Calculated properties

When the neutral oxygen vacancy (VO) (2-fold site) in α-ferrous sulfate (36-atom supercell, elemental reference states) is calculated with HSE (remark: doubtful: it includes the strain energy of another functional's geometry), the defect formation enthalpy ΔHf is 2.74 eV.
When the neutral oxygen vacancy (VO) (site 2 of 3) in double perovskite LiLa2ReO6 (40-atom supercell, elemental reference states) is calculated with r²SCAN, the defect formation enthalpy ΔHf is 5.07 eV.
We ran PET-OMat-S (machine-learned potential) on neutral antisite palladium on the iron sublattice (PdFe) (next to 2 Fe and 10 Pd) in orthorhombic Fe3Pd5 (Cmmm, #65) (32-atom host supercell, Fe-rich regime) and found that its defect formation enthalpy ΔHf is 0.06 eV.
We ran r²SCAN on neutral antisite titanium on the aluminum sublattice (TiAl) in hexagonal Ti2MoAlC2 (P6_3mc, #186) (48-atom supercell, elemental reference states) and found that its defect formation enthalpy ΔHf is 0.90 eV.